First-principles data

tetragonal Ta2W2Ru in I4/mmm by HSE06 → formation energy per atom -0.30 eV atom⁻¹
monoclinic arsenic telluride in C2/m by r²SCAN (remark: doubtful: it includes the strain energy of another functional's geometry) → formation energy per atom 0.02 eV atom⁻¹ [experiment: As2Te3 (monoclinic, C2/m): formation enthalpy -0.0781 eV/atom (298.15 K)]